DFT results

DD-PBE0 on HSE06 geometries gives a substitutional mercury impurity at the gallium site (HgGa) in monoclinic InGaZnO₄ (P2/m) (Ga and Zn ordered in rows, charge 0, spin 1/2, about Cs symmetry, nucleus: O with 2 Zn at 1.94 Å, 1 Ga at 2.02 Å and 1 Hg at 2.20 Å, 2.72 Å from the atom with the most spin) an a_iso(¹⁷O) of -19.0 MHz, an A_dip(¹⁷O) (A∥ = A_iso + 2A_dip) of -22.7 MHz, a ¹⁷O CQ of -2.98 MHz and a site spin magnetisation (Voronoi-cell integration) of 0.130 electrons. optB88-vdW//PBE0-D3(BJ) predicts that the gas-phase reaction Al(N(CH3)2)I2 → Al(N(CH3)2)I + I (remark: not checked against measurements) has a reaction enthalpy at 298 K of 318.3 kJ mol⁻¹. RPBE-D3//r2SCAN+rVV10 gives Zr(NMe2)4 adsorbed on bare monoclinic HfO2(-111) (non-dissociative adsorption, θ = 0.76 nm⁻²) (remark: not checked against measurements) an energy of adsorption, negative when adsorption is favorable of -3.02 eV. r2SCAN ΔSCF on r2SCAN+rVV10 geometries gives a Cl atom (bonded to Zr; accepting an H bond from O; one of 4 alike) of intact adsorbed ZrCl4 on hydroxylated (0001) surface of α-Al₂O₃ with a bridging OH density of 15.3 nm⁻² (θ = 0.73 nm⁻²) (remark: its lab check passed, but had no case like this) a BE(Cl 2p3/2) relative to E_vac of the surface prior to adsorption (single-line experimental calibration) of 202.09 eV. r2SCAN+rVV10//rev-vdW-DF2 predicts that CH4 adsorbed on Si-terminated C49-TiSi2(021) (axes a < c < b) (remark: the same calculation in rev-vdW-DF2 missed its lab check) has an Ead (negative = bound) of -0.12 eV. r2SCAN ΔSCF on r2SCAN+rVV10 geometries predicts that a surface Ir atom (bonded to 9 Ir, and to C of the adsorbate; 1.1 Å below the adsorbate-free surface's top heavy atom) beside reacted COS (split into CO (on Ir) and S (on Ir)) on Ir(111), with a quarter layer of O in fcc hollows (2×2) (coverage 0.98 per nm²) (remark: its lab check passed, but had no case like this; other products may be lower) has an Ir 4f7/2 core-electron binding energy (CEBE) from EF on a scale anchored to one measured line of 60.92 eV, an Ir 4f7/2 core-level shift with respect to the substrate line of 0.11 eV, an Ir 4f7/2 XPS shift due to initial-state effects, measured from the substrate's own peak of -0.25 eV and a relaxation contribution to the Ir 4f7/2 chemical shift with respect to the substrate peak of 0.36 eV. transition-state theory with Eckart tunneling on ωB97M-V//ωB97X-D3(BJ) gives the gas-phase reaction Ru(C2H5)Cp(CO)2 + Si(OH)(NH2)3 → Ru(OSi(NH2)3)(C2H5)(CO)2 + CpH (second reactant: a molecular model of a silanol on nitride; surface modeled: silicon nitride) (remark: not checked against measurements; another of the model's groups binds in the highest saddle, which may lie too low; part of the path wasn't followed, so the barrier may be higher) a log10 P_rxn (per collision, T = 100 °C, high-pressure limit) of -19.5, a log10 P_rxn (per collision, T = 200 °C, high-pressure limit) of -17.1, a log10 P_rxn (per collision, T = 300 °C, high-pressure limit) of -15.5 and a log10 P_rxn (per collision, T = 400 °C, high-pressure limit) of -14.4. transition-state theory on rev-vdW-DF2//r2SCAN+rVV10 predicts that MoCl5 adsorbed on a full inhibitor layer of C6H6 (bound by C6H6 → C6H5* + ½ H2; 2.7 per nm²), less one molecule per cell, on bare W(110) (1.48 nm² cell, gas at 10 Pa) (remark: not checked against measurements; its electronic state is in doubt; with estimated vibrations) has a base-10 logarithm of the equilibrium fractional coverage of the intact adsorbate at 400 °C, without reactions of 0.0. PW6B95-D3(BJ)//ωB97X-D3(BJ) predicts that the gas-phase reaction Al(CH3CH(CH3)O)(CH3)2 + Si(NH2)4 → Al(CH3CH(CH3)O)(CH3)(NH2) + Si(CH3)(NH2)3 (second reactant: a molecular model of an amino group; surface modeled: silicon nitride) (remark: not checked against measurements; the pair has a much lower bound form, so the molecule may stay on the site instead) has an enthalpy of reaction at 298 K of -20.7 kJ mol⁻¹. r2SCAN predicts that C on Si's site next to interstitial H in α-quartz SiO2 (P3221) (charge -1, C1 symmetry, local vibrational mode: the 5th highest of 6, mainly a stretch of O-C, in a phonon gap) has a fraction of the mode's kinetic energy on one O atom 1.41 Å from the defect C atom of 0.37, a fraction of the mode's kinetic energy localized on the defect's C atom of 0.29, a fraction of the mode's kinetic energy on an O atom 1.40 Å from the defect's C (larger fraction of 2 such atoms) of 0.04, a proportion of the vibrational mode's kinetic energy carried by an O neighbour 1.40 Å away from the C of the defect (lesser share of 2 such neighbours) of 0.04 and an angle of the mode eigenvector to the crystallographic c axis at the defect's carbon atom of 45 degrees. DD-PBE0 on HSE06 geometries predicts that Zn on Si's site in beta-Si3N4 (P63/m) (charge -1, spin 1/2, about Cs symmetry, nucleus: Si with 4 N at 1.73 to 1.74 Å, 3.34 Å from the atom with the most spin, mean of 2 alike) (remark: the isotropic part lacks core polarization) has an isotropic hyperfine constant a(²⁹Si) of 2.66 MHz and a ²⁹Si anisotropic hyperfine parameter b (with A∥ = a + 2b) of -0.59 MHz. RPBE on rescaled rev-vdW-DF2 geometries predicts that As substituting for one Ru atom at a depth of 0.7 Å in Ru(101̄0) (As moves off-site on relaxation) (remark: the same calculation in rev-vdW-DF2 missed its lab check on pure metals) has a reaction energy of As-for-Ru substitution by AsH₃ gas, with 3/2 H₂(g) and solid Ru as by-products of -1.61 eV and a solute segregation energy (zero at the corresponding site 4.6 Å deep, negative where this site is more stable) of -2.14 eV. RPBE//r2SCAN+rVV10 predicts that (dimethylamino)trimethylsilane adsorbed on (111) face of TiN with a complete fluorine adlayer in the bulk-continuation nitrogen sites (0.93 nm² surface unit cell) (remark: not checked against measurements) has a molecular adsorption energy (negative if bound) of 0.34 eV. r2SCAN+rVV10 gives the carbon interstitial (Cᵢ) in 1T-HfS₂ (P3̄m1) (remark: the spin is unsure; a lower state may be missing) a number of unpaired electrons in the +4 charge state of 0.0, a number of unpaired electrons in the +2 charge state of 0.0, a number of unpaired electrons in the +1 charge state of 1, a number of unpaired electrons in the -1 charge state of 1, a number of unpaired electrons in the -2 charge state of 0.0 and a local magnetic moment on the C atom in charge state +1, within its PAW sphere of 0.19 μ_B. rev-vdW-DF2 predicts that Ta(CH₃O)₂N(ads) on nitrogen-terminated ε-TaN(101̄1) has a minimum bond length from adsorbed-species tantalum to surface nitrogen of 2.24 Å, a nearest-neighbour distance from adsorbate Ta to surface Ta of 2.74 Å, a minimum bond length from adsorbed-species oxygen to surface tantalum of 2.12 Å, a minimum bond length from adsorbed-species nitrogen to surface tantalum of 2.04 Å, a maximum Ta-O bond length within the adsorbate of 2.09 Å and a maximum C-O bond length within the adsorbate of 1.44 Å. r2SCAN gives the Ti-C pair (Ti on Cu's site and interstitial C) in Cu (Fm-3m) (108-site supercell, 4.08 Å apart, sharing 1 host neighbour, C beside 6 Cu) a closest C-Cu contact of 1.89 Å.